Simulation summary

| crystal | symmetry | system | theory | remark | result |
|---|---|---|---|---|---|
| W diffusion in bulk Rh | - | - | DFT-r2SCAN | this method missed its lab check | diffusion activation energy Q, including any defect formation 4.17 eV |
| the reaction Sc(N(CH3)2)3* → Sc(N(CH3)2)2* + N(CH3)2* on Al/Sc-terminated Al3Sc(111) precovered with 15.3 Al per nm² | - | 2.03 nm² cell | optB88-vdW//rev-vdW-DF2 | the same calculation in rev-vdW-DF2 missed its lab check on clean surfaces' barriers; the surface itself rearranges; an adsorbed state may be short-lived; only an estimate, as no saddle converged | intrinsic activation energy of the surface step, from the adsorbed reactant 0.95 eV |
| C-type yttrium oxide | - | aluminum–fluorine defect pair (Al_{Y}–F_{O}), charge 0, C1 symmetry, local vibrational mode: the 2nd highest of 2, mostly of atoms other than the defect's Al and F | RPBE at r²SCAN's lattice | its lab check passed, but had no case like this; may lie within the host's longitudinal optical band | vibrational frequency in the harmonic approximation 625 cm-1 |
| zincblende gallium arsenide | F4̄3m | osmium atom occupying a gallium lattice site (Os_{Ga}), charge 0, spin 1/2, about C3v symmetry, nucleus: Ga with 4 As at 2.45 to 2.46 Å, 4.09 Å from the atom with the most spin, mean of 3 alike | DD-PBE0 on HSE06 geometries | sensitive to the k-mesh; the isotropic part lacks core polarization | A_iso(⁶⁹Ga) 245 MHz; dipolar hyperfine coupling T(⁶⁹Ga) (A∥ = A_iso + 2T) 7.37 MHz |
| reaction Ru(Me-amd)2(CO)2* + H* → Ru(Me-amd)(CO)2* + HMe-amd* on Ru(10-15) precovered with 11.8 H per nm² | - | 1.69 nm² cell, HMe-amd: N,N'-dimethylacetamidine, Me-amd: N,N'-dimethylacetamidinate | harmonic transition-state theory on r²SCAN+rVV10//rev-vdW-DF2 | the same calculation in rev-vdW-DF2 missed its lab check on clean surfaces' barriers; an adsorbed state may be short-lived; the barrier may be far too high, as the path may not begin at the reactant's lowest pose; the barrier may be too low, as DFT didn't follow the whole path; DFT didn't follow the whole path; may be too fast, as any rise to the separated fragments isn't counted | log10(kf/s⁻¹) at 200 °C, per site at unit coverages -13.0; log10(kf/s⁻¹) at 300 °C, per site at unit coverages -8.4; log10(kf/s⁻¹) at 400 °C, per site at unit coverages -5.3 |
| tetragonal strontium titanate | I4/mcm | molybdenum atom occupying a titanium lattice site (Mo_{Ti}), charge 0, spin 1, about C4h symmetry, nucleus: O with 2 Ti at 1.92 to 1.98 Å and 3 Sr at 2.75 to 2.77 Å, 4.37 Å from the atom with the most spin, mean of 8 alike | PBEsol on HSE06 geometries | some of the distortion may be the host's own | ¹⁷O Fermi contact term 0.16 MHz; electron–nuclear dipolar coupling constant T for ¹⁷O (A∥ = A_iso + 2T) -0.18 MHz; ¹⁷O quadrupole coupling constant -0.50 MHz; net unpaired spin inside the atomic Voronoi polyhedron 0.004 electrons |
| gaseous TiCl3(SMe) | - | name: trichloro(methanethiolato)titanium | binary-encounter-Bethe (BEB) theory on G0W0 levels//ωB97X-D3(BJ) | not checked against measurements | total electron ionization cross section at 70 eV 20.4 Å²; total electron ionization cross section at 100 eV 19.6 Å²; total electron ionization cross section at 200 eV 15.2 Å²; total electron ionization cross section at 500 eV 8.74 Å²; total electron ionization cross section at 1000 eV 5.25 Å² |
| chlorine-on-oxygen substitutional defect in amorphous indium-gallium-zinc oxide (In:Ga:Zn molar ratio of 5:1:3) | - | oxygen site, original nearest neighbors: Ga 1.79 Å, Zn 1.88 Å, In 2.10 Å | DFT-r2SCAN | a learned potential made the glass; not checked against measurements; one site in one model | Fermi level, counted upwards from the conduction band minimum, at which the ion takes two electrons and parts into a neutral O vacancy and a distant ion (charge +1) 0.30 eV |
| Mg at the Rh/β-Si₃N₄ coincidence phase boundary, (111) plane of Rh against (0001) plane of β-Si₃N₄ | - | substituting at the most open Rh lattice site, areal density one solute per 1.56 nm², 25:3 cell matching, rotation angle 30°, Si₃N₄ in-plane strains of 2% and 2% | DFT-r2SCAN | not checked against measurements; an idealized interface, with no sites tried inside the Si3N4 | segregation energy ΔE_seg from a bulk Rh substitutional site (negative if bound) -0.87 eV |
| atomic Cl adsorbed on Ni-terminated δ-Ni2Si(100) (axes b < a < c) precovered with 22.9 Ni per nm² | - | cell cross-section 1.05 nm^2 | r²SCAN+rVV10//rev-vdW-DF2 | the same calculation in rev-vdW-DF2 missed its lab check on clean surfaces; may include the slab's own magnetism | adsorbate binding energy (negative = attractive) -4.01 eV; weakening of adsorption relative to the clean surface (positive if weaker) -0.33 eV |
| breaking of the silicon–silicon bond in SiH₃-SiH₃ (a molecular model of silicon) by the OH⁻ ion in water | - | 1 extra explicit H2O, 1 M etchant, associative mechanism | ωB97M-V/SMD//B3LYP-D4 | this method missed its lab check; with so few waters the separated reactants lie too high, so the etchant seems too reactive | electronic energy ΔE of the prereaction complex referenced to the free reactants -10.2 kJ mol⁻¹; ΔE‡_el (separated reactants → TS1, Si-O bond formation) -11.5 kJ mol⁻¹; electronic energy of adduct IM1 with respect to the separated reactants -39.6 kJ mol⁻¹; electronic energy of the second transition state (Si–Si bond breaking) with respect to the isolated reactants -23.1 kJ mol⁻¹; electronic energy of IM2 (bond cleaved, new group attached to the centre) with respect to the isolated reactants -42.6 kJ mol⁻¹; electronic energy of the third transition state (hydrogen transfer) with respect to the separated reactants -30.8 kJ mol⁻¹ |
| hydroxylated monoclinic HfO2(-111), with 2.3 terminal OH and 2.3 bridging OH per nm² | - | band of the bend of OH bonded to two Hf (the higher in wavenumber of 2 such; 2 modes per cell) at the reacting site before the step O-H* + MoOCl4 → O-MoOCl3* + HCl, 1.3 nm² cell | r²SCAN+rVV10 | such values missed their lab check in r2SCAN+rVV10; other bonds also changed, which the equation doesn't show | harmonic freq. (intensity-weighted avg.) 1084 cm-1; harmonic wavenumber after deuteration (H → D) 786 cm-1 |
| C substituting for Si at the coincidence interface of tetragonal MoSi2(110) with TiN(001) | - | one solute atom per 1.06 nm², matched at 6:12 surface cells, rotated by 1.7°, TiN strained by 2.7% and -3.8% | DFT-r2SCAN | not checked against measurements; an idealized interface, with no sites tried inside the TiN | free-surface segregation energy (substitutional, bulk MoSi₂ reference, solute on the MoSi₂ fracture face, negative = binding) -1.58 eV |
| dissociation of adsorbed CH₃C(CH)O into adsorbed CH₂C(CH)O and H on the Al/Ru-terminated RuAl(110) surface | - | - | rev-vdW-DF2 | - | d(C–H) at the transition state for the bond being cleaved 1.44 Å; magnitude of the TS imaginary frequency with the slab atoms held fixed 770 cm-1; total net Bader charge of the adsorbed species in the TS geometry -1.21 e; zero-point energy correction to the forward activation energy -0.15 eV |
| a-InGaZnO (In:Ga:Zn = 1:3:6) | - | H atom (neighbours Zn at 1.57 Å (which has 3 O), Zn at 1.84 Å (4 O); nearest O at 2.30 and 2.60 Å) at interstitial H (charge -1; as H on metal; nearest metals Zn at 1.6 Å, Zn at 1.8 Å, Zn at 2.6 Å, Ga at 2.9 Å and Ga at 3.4 Å) | LAK on r²SCAN geometries | such values missed their lab check, which had only other elements; a learned potential made the glass; usually not the lowest form at this charge; includes a lasting rearrangement of the glass | ²H NMR quadrupolar coupling parameter C_Q 0.059 MHz; η (EFG) 0.58 |
| hydroxyl-terminated MgO(111) slab (13.1 bridging OH/nm²) that has adsorbed 6.6 HCl/nm² | - | 0.92 nm^2 surface supercell | HSE06//r²SCAN+rVV10 | a rebuilt layer, which a real surface needn't reach | Ev of the slab's upper half relative to E_vac -8.21 eV |
| baddeleyite (zirconia) | - | lanthanum–niobium defect pair (La_{Zr}–Nb_{Zr}), in the q = 0 charge state | DFT-r2SCAN | such values missed their lab check | initial-state shift in O 1s core-electron binding energy (ΔCEBE) from its perfect-crystal value, for a single atom 3.0 Å from the defect center 0.18 eV; initial-state shift in O 1s core-electron binding energy (ΔCEBE) from its perfect-crystal value, for a single atom 3.1 Å from the defect center -0.13 eV; initial-state shift in O 1s core-electron binding energy (ΔCEBE) from its perfect-crystal value, for a single atom 3.4 Å from the defect center -0.27 eV; initial-state shift in O 1s core-electron binding energy (ΔCEBE) from its perfect-crystal value, for a single atom 3.8 Å from the defect center 0.19 eV; initial-state shift in O 1s core-electron binding energy (ΔCEBE) from its perfect-crystal value, for a single atom 3.9 Å from the defect center -0.18 eV; initial-state shift in O 1s core-electron binding energy (ΔCEBE) from its perfect-crystal value, for a single atom 4.0 Å from the defect center 0.34 eV |
| the reaction MoCpCl* → MoCl* + (Cp)* on Mo(110) | - | - | harmonic transition-state theory on r²SCAN+rVV10//rev-vdW-DF2 | the same calculation in rev-vdW-DF2 missed its lab check on barriers; an adsorbate's ring lies on the surface, and has nearly left its metal | log₁₀ of the forward rate constant kf (s⁻¹) at 200 °C 7.5; log₁₀ of the forward rate constant kf (s⁻¹) at 300 °C 8.4; log₁₀ of the forward rate constant kf (s⁻¹) at 400 °C 9.1 |
| hydroxylated rutile SnO₂(110) at terminal and bridging OH coverages of 4.7 and 4.7 per nm² | - | reaction O-In(acac)2* + H2O → O-In(OH)(acac)* + Hacac (co-reactant's ligand exchange; following O-H* + In(acac)3 → O-In(acac)2* + Hacac; the grafted In is bonded to one O and one OH of the surface), periodic surface cell, 1.29 nm² | rev-vdW-DF2//r²SCAN+rVV10 | r2SCAN+rVV10 missed its lab check on barriers; a higher saddle may lie on the way; sensitive to the slab's thickness | activation barrier from the adsorbed state 0.68 eV; relative energy of the transition state (zero = separated reactants) -0.05 eV |
| neutral complex [TiO(C₅H₇O₂)₂(H₂O)] in water | - | distorted octahedral, singlet, ligand bound by 4 carbonyl O; ligand, in any protonation state: acetylacetonate | ωB97M-V/SMD//B3LYP-D4 with no outer waters | - | bond order (Wiberg) between Ti and the ligand carbonyl O 0.47; WBI(Ti–O_oxo) 1.91; Ti–O(water) Wiberg bond order 0.08 |
| SiH₃ adsorbate on Si-terminated NbSi₂(101̄2) bearing 5.2 I atoms nm⁻² | - | cell cross-section 1.53 nm^2 | r²SCAN+rVV10//rev-vdW-DF2 | the same calculation in rev-vdW-DF2 missed its lab check on clean surfaces; the layer rearranges into a higher form than its reference, and a lower one may exist; an adsorbed state may be short-lived | ΔEf [SiH₄(g)/H₂(g) reference] -0.67 eV; weakening of adsorption relative to the clean surface (positive if weaker) 0.31 eV |
| pre-reaction complex of the gas-phase protolysis WO₂Cl₂ + H₂O₂ → WO₂(OOH)Cl + HCl | - | spin-zero state | ωB97X-D3(BJ) | - | W–Cl distance (bond broken in the reaction) 2.28 Å; W-Cl MBO (bond broken on reaction) 1.02; H–O distance (bond broken in the reaction) 0.97 Å; H-O MBO (bond broken on reaction) 0.95; distance between the W and O atoms that become bonded in the reaction 2.50 Å; W–O Mayer BO (bond made in the reaction) 0.23 |
| chlorinated α-Al₂O₃(0001) carrying 5.1 terminal Cl and 5.1 μ-OH groups per nm² | - | reaction O-H* + SiH2Cl2 → O-SiH2Cl* + HCl (first ligand exchange), slab area 1.37 nm² per cell | rev-vdW-DF2//r²SCAN+rVV10 | not checked against measurements | ΔE_ads of the pre-reaction complex (negative when bound) -0.23 eV; ΔE from infinitely separated reactants to infinitely separated products 1.67 eV; reaction energy from separated reactants to separated products at the most favorable site found 0.76 eV; E(adsorbed products before desorption) − E(separated reactants) 1.44 eV; volatile by-product desorption energy 0.23 eV |
| single Si adatom on 1L-MoSe₂ | - | - | DFT-PBEsol | not checked against measurements; functionals disagree on its spin | E_ads (vs. isolated atom, negative = bound) -1.582 eV |
| a single Pd adatom on two layers of pseudomorphic Pd on W(110) | - | - | transition-state theory on PBEsol with r²SCAN+rVV10's prefactor | not checked against measurements; the added element's arrangement is assumed | rate constant k_hop(25 °C) per path, easiest direction 3600 s⁻¹; rate constant k_hop(100 °C) per path, easiest direction 220000 s⁻¹; rate constant k_hop(250 °C) per path, easiest direction 2.4e+07 s⁻¹; rate constant k_hop(400 °C) per path, easiest direction 3.3e+08 s⁻¹ |
| Al substituting for Ni at the coincidence interface of Pnma NiSi(010) with Ta-terminated WC-type TaN(0001) | - | one solute per 1.42 nm² of interface, lattice-matched at 5:19 surface cells with a 7.4° twist, mismatch strain of 3.5% and -3% taken up by TaN | RPBE | the same calculation in r2SCAN missed its lab check; an idealized interface, with no sites tried inside the TaN; the conductor would break within itself first | Rice-Wang embrittlement energy per solute atom, signed negative for embrittlers and positive for cohesion enhancers, solute ending up on the NiSi fracture surface -0.42 eV |
| combined attack of H₃PO₄(aq) and H₃O⁺(aq) that cleaves the Si–N bond in silicon nitride modeled as the cluster Si(NH₂)₂F-N(SiH₃)₂ | - | 3 extra explicit H2O, [preassociated etchant] = 1 M, associative mechanism | PBE0-D3(BJ)/SMD//B3LYP-D4 | this method missed its lab check; probably overstates the barrier, as another protonated group would leave first; ωB97M-V's Si-N barriers are far below those from measured etch rates | Gibbs free energy of activation ΔG‡ at 25 °C for the greatest climb from the reactants or any previously reached minimum 24.5 kJ mol⁻¹; log10 of the Eyring rate constant per bond (s⁻¹) at 25 °C and 1 M preassociated etchant 8.5 |
| germanium dangling bond back-bonded to three oxygen atoms near the interface of GeO₂ with Ge(001) | - | 3.7 Å into the amorphous GeO2 from interface 2, total charge 0, reaction: Ge-H + HCl → Ge-Cl + H2 | HISS | one path at one site in one model; the reactants have a lower arrangement; not checked against measurements | forward activation energy 2.69 eV; reaction energy ΔEr (EFS − EIS) 0.38 eV |
| Zr-substituted wurtzite Al₀.₇₅Sc₀.₂₅N (cation-site fraction 6.25%) with compensating cation vacancies (cation-site fraction 2.08%) | - | ε = 0% (biaxial), (0001) film, Al₃₂Sc₁₂Zr₃N₄₈ SQS supercell, collective wurtzite-to-wurtzite inversion via the layered-hexagonal geometry | DFT-r2SCAN | not checked against measurements | transition-state energy for polarization switching, relative to the initial polar state 211.2 meV per formula unit; ΔE between final and initial polarization states, E_final − E_initial, with dopants kept on their original sites 9.2 meV per formula unit; Ps along c (ΔP/2) 102.4 μC/cm² |
| a-InGaZnO (In:Ga:Zn = 1:3:2) | - | O atom (bonded to 1 In and 2 Ga at 1.82 to 2.11 Å), quenched sample no. 6, free of defects | r²SCAN with semicore states | such values missed their lab check; a learned potential made the glass | nuclear quadrupole coupling constant C_Q of ¹⁷O 4.25 MHz |
| In-Ga-O in the amorphous phase (In:Ga at. ratio 2:1) | - | In atom (bonded to 6 O at 2.13 to 2.34 Å), quenched sample no. 5, free of defects | r²SCAN with semicore states | such values missed their lab check, which had only other elements; a learned potential made the glass | nuclear quadrupole interaction constant C_Q(¹¹⁵In) 148 MHz |
| an O vacancy with added F near the interface of Al2O3 on As-terminated GaAs(001) | - | 1.8 Å into the amorphous Al2O3 from interface 1, the upper As-terminated (001) face of GaAs against Al2O3 | DFT-r2SCAN | one site in one model; the glass itself may hold the carrier; includes a wider rearrangement of the stack; its depth differs with its charge; the same calculation in HSE06 missed its lab check | +1/-1 trap level above the GaAs valence band edge 0.35 eV |